Calculated properties

hydroxylated monoclinic ZrO2(-111), with 4.5 bridging OH per nm², surface Zr atom (bonded to 6 O, and to F of the adsorbate; 1.6 Å below the adsorbate-free surface's top heavy atom) beside intact adsorbed BF3, coverage 0.75 per nm² by r2SCAN+rVV10 (remark: a bond of the surface opens) -> shortest bond length Zr-O 2.00 Å, longest bond length Zr-O 2.39 Å, bond length Zr-F (to the adsorbate) 2.37 Å